DFT results

ωB97M-V/SMD//B3LYP-D4 run on first transition state in the aqueous cleavage of the Si-O bond of Si(OSiH3)(CH3)2-OSiH3 (a cluster model of a low-k organosilicate) by HF with HCl, 3 further explicit waters, etchant at 1 mol/L, its parts already together, associative path; at this point: Si-F forms and 3 H transfers finished: Si-O Wiberg bond order (bond to the leaving group) = 0.46, intrinsic atomic orbital charge on the central Si = 1.68 e, intrinsic atomic orbital charge on the leaving O = -0.93 e, Si-F Wiberg bond order (forming bond) = 0.29
ωB97M-V/SMD//B3LYP-D4 run on the third transition state in the aqueous cleavage of the Si-O bond of Si(CH2CH2CF3)(OH)2-OSiH3 (a cluster model of a low-k film or a silane's monolayer) by water (helped by H3PO4), 3 further explicit waters, etchant at 1 mol/L, associative path; at this point: Si-O breaks and H transfer finished: Si-O Wiberg bond order (bond to the leaving group) = 0.40, intrinsic atomic orbital charge on the central Si = 1.77 e, intrinsic atomic orbital charge on the leaving O = -0.92 e
ωB97M-V/SMD//B3LYP-D4 run on first intermediate on the reaction path for Si–O cleavage by HF2⁻(aq) in SiO2 modeled as the Si(OH)2F-OSiH3 cluster, 4 further explicit waters, etchant at 1 mol/L, associative path; at this point: adduct finished: Si-O Wiberg bond order (bond to the leaving group) = 0.64, intrinsic atomic orbital charge on the central Si = 1.95 e, intrinsic atomic orbital charge on the leaving O = -1.01 e
ωB97M-V/SMD//B3LYP-D4 run on the first intermediate in the aqueous cleavage of the Si-O bond of SiF3-OSn(OH)3 (a cluster model of a silicate of Sn) by F⁻, 3 further explicit waters, etchant at 1 mol/L, associative path; at this point: adduct finished: Si-O Wiberg bond order (bond to the leaving group) = 0.79, intrinsic atomic orbital charge on the central Si = 2.01 e, intrinsic atomic orbital charge on the leaving O = -1.06 e
ωB97M-V/SMD//B3LYP-D4 run on fifth transition state in the aqueous cleavage of the Si-O bond of SiF3-OSn(OH)3 (a cluster model of a silicate of Sn) by H3PO4, 3 further explicit waters, etchant at 1 mol/L, associative path; at this point: Si-O breaks finished: Si-O Wiberg bond order (bond to the leaving group) = 0.17, intrinsic atomic orbital charge on the central Si = 1.98 e, intrinsic atomic orbital charge on the leaving O = -0.83 e
ωB97M-V/SMD//B3LYP-D4 run on the first transition state in the aqueous cleavage of the Si-O bond of Si(CH3)2(OH)-OSiH3 (a cluster model of a low-k organosilicate) by F⁻ with NH4⁺, 3 further explicit waters, etchant at 1 mol/L, its parts already together, associative path; at this point: Si-F forms finished: Si-O Wiberg bond order (bond to the leaving group) = 0.59, intrinsic atomic orbital charge on the central Si = 1.68 e, intrinsic atomic orbital charge on the leaving O = -1.01 e, Si-F Wiberg bond order (forming bond) = 0.20
ωB97M-V/SMD//B3LYP-D4 run on third intermediate in the aqueous cleavage of the Si-O bond of SiF3-OHf(OH)3 (a cluster model of a silicate of Hf) by F⁻, 3 further explicit waters, etchant at 1 mol/L, associative path; at this point: adduct finished: Si-O Wiberg bond order (bond to the leaving group) = 0.45, intrinsic atomic orbital charge on the central Si = 1.97 e, intrinsic atomic orbital charge on the leaving O = -0.83 e